{"formula": "Ca2Sn3PbTe6", "sg": "C2", "xc": "vdW-DF3-opt1", "remark": "doubtful", "mean electron mass [electron masses]": 0.14}
{"formula": "Sr2SI2", "sg": "R-3m", "xc": "r²SCAN+D3(BJ)", "mean electron mass [electron masses]": 0.80}
{"formula": "Mg2SeTe", "sg": "P4/mmm", "xc": "WC", "mean electron mass [electron masses]": 0.24}
{"formula": "SrPbTi2O6", "sg": "Pmm2", "xc": "DFT-PBEsol", "remark": "doubtful", "mean electron mass [electron masses]": 0.67}
{"formula": "PbSn2S2Se", "sg": "Cmc2_1", "xc": "OFR2", "mean electron mass [electron masses]": 0.31}
{"formula": "Rb2MnGeS4", "sg": "I-42m", "xc": "r²SCAN+rVV10", "mean electron mass [electron masses]": 0.74}
{"formula": "RaAuTeF", "sg": "P4/nmm", "xc": "HSE12s", "mean electron mass [electron masses]": 0.32}
{"formula": "CsKGe2F6", "sg": "Pm", "xc": "DFT-PBEsol", "remark": "doubtful: two programs disagree under PBEsol", "mean electron mass [electron masses]": 2.21}
{"formula": "LuZnPO", "sg": "R-3m", "xc": "TASK", "remark": "doubtful", "mean electron mass [electron masses]": 0.39}
{"formula": "AgAuS", "sg": "P2_1/m", "xc": "HSE06+D3(BJ)", "mean electron mass [electron masses]": 0.14}
{"formula": "CsKH2", "sg": "R3m", "xc": "DFT-HSE06", "mean electron mass [electron masses]": 0.46}
{"formula": "AgAuAl2O4", "sg": "P-6m2", "case": "1:1 superlattice", "xc": "DFT-r2SCAN", "mean electron mass [electron masses]": 0.56}
{"formula": "CsCdAs", "sg": "P4/nmm", "xc": "DFT-r2SCAN", "mean electron mass [electron masses]": 0.23}
{"formula": "InGa3Al2N6", "sg": "Pmm2", "xc": "WC", "mean electron mass [electron masses]": 0.19}
{"formula": "NaAuSnSe2", "sg": "P2/c", "xc": "DFT-r2SCAN", "mean electron mass [electron masses]": 0.33}
{"formula": "KNaLi2Te2", "sg": "P4mm", "xc": "DFT-PBEsol", "mean electron mass [electron masses]": 0.24}